Calculated properties

r2SCAN run on V3C (Pmmn), (100) surface, 6.2 Å film (remark: doubtful: the run may have ended in a false, metastable or unconverged electronic or spin state) finished: work function = 4.31 eV
r2SCAN+SOC run on Ca3Ir4Sn4 (I-43m), (001) surface, 8.0 Å film finished: N(E) within ~0.2 eV of E_F = 0.674 states/eV per atom
PBEsol run on Ir7CoGe8 (R3) finished: formation energy per atom = -0.20 eV atom⁻¹
LDA run on Ca2HgI4 (R-3m), sheet, 1 layer finished: ionisation energy = 6.46 eV